When BAs (space group F-43m) (in tension along [100], other stresses relaxed) is calculated with r2SCAN, the distance between the B-As neighbours that the load stretches most (at 0% tensile strain) is 2.072 Å, the distance between the B-As neighbours that the load stretches most (at 1% tensile strain) is 2.077 Å, the distance between the B-As neighbours that the load stretches most (at 2.5% tensile strain) is 2.084 Å, the distance between the B-As neighbours that the load stretches most (at 5% tensile strain) is 2.097 Å, the distance between the B-As neighbours that the load stretches most (at 7.5% tensile strain) is 2.112 Å and the distance between the B-As neighbours that the load stretches most (at 10% tensile strain) is 2.128 Å.